DFT-r2SCAN predicts that Ni3Si (Pm-3m) has a mean Fermi velocity of 1.703 10⁵ m/s. DFT-PBE predicts that AgBiAsI (R3m) (remark: doubtful: it includes the strain energy of another functional's geometry) has an energy of formation of -0.10 eV per atom. DFT-r2SCAN predicts that GaYN$_2$ (No. 166) has a mean electron mass of 0.43 electron masses. PET-OMat-S (machine-learned potential) predicts that Cd$_2$AsI (No. 166) (-1% biaxial strain in the (10-10) plane) has an energy relative to the unstrained cell of 0.771 meV/atom and a mean in-plane stress, positive in tension of -0.478 GPa. r2SCAN+rVV10 gives Fe (No. 139) a net moment of 0.00 μB per atom. Experimentally, Fe (bct, I4/mmm) has a saturation moment per atom of 2.2 μB (40 K, 0.8 nm film on MgO(001), Au capped, polarised neutron reflection). vdW-DF-C09 predicts that FeZr$_6$Te$_2$ (No. 189) has a density of states within about 0.2 eV of the Fermi level of 0.834 states/eV per atom. DFT-r2SCAN predicts that AlScYLaO$_6$ (No. 146) (+2.4% biaxial strain in the (10-10) plane) (remark: doubtful) has a hole mass (harmonic mean over directions) of 1.773 m_e. DFT-PBE predicts that GaTaP (No. 189) (+0.5% uniaxial strain along [0001]) has a density of states within about 0.2 eV of the Fermi level of 0.469 states/eV per atom, an energy relative to the unstrained cell of 0.138 meV/atom and a uniaxial stress, positive in tension of 0.549 GPa. DFT-r2SCAN predicts that a 2D sheet of MoWSe$_4$ has a lattice constant a of 3.318 Å, a lattice constant b of 5.750 Å, a mean distance to the nearest neighbour of 2.532 Å, a height between the outermost atoms of 3.320 Å, a shortest distance from Se to its first shell of neighbours of 2.529 Å and a longest distance from Se to its first shell of neighbours of 2.539 Å. DFT-PBE predicts that Pt2Ni3 (I4/mmm) has a density of states within about 0.2 eV of the Fermi level of 1.614 states/eV per atom, a spin polarisation near the Fermi level of -65.31 % and a largest spin moment on one atom of 0.768 μB. Stillinger-Weber (force field) predicts that ZnS (No. 156) (-3% biaxial strain in the (0001) plane) has an energy relative to the unstrained cell of 17.52 meV/atom and a mean in-plane stress, positive in tension of -5.848 GPa. PET-OMat-S (machine-learned potential) gives SrNi2GaSi (I4mm) a volume of 17.6 Å³ per atom. PET-OMat-S+D3(BJ) (machine-learned potential) predicts that Al$_6$Se$_5$S (No. 8) has a shear modulus (Hill average) of 17.01 GPa and a Young's modulus (Hill average) of 42.52 GPa. DFT-PBE predicts that Ga$_8$Te$_3$Se$_2$S$_3$ (No. 99) has an energy of formation of -0.09 eV per atom. rSCAN gives Hf$_3$BC$_2$ (No. 139) (at 4 GPa) a calculated band gap of 0.00 eV. WC predicts that Cu$_2$CN$_2$ (No. 139) has a mean electron mass of 0.69 electron masses.